Calculated properties

r2SCAN+rVV10 gives CuInCr4Te8 (F-43m) a modulus of rigidity (G) of 25.5 GPa, a Young's modulus of elasticity of 66.9 GPa, a Poisson ratio of 0.31, a mass per unit volume of 6.25 g/cc, a bulk modulus of 58.8 GPa and an A_U of 0.20.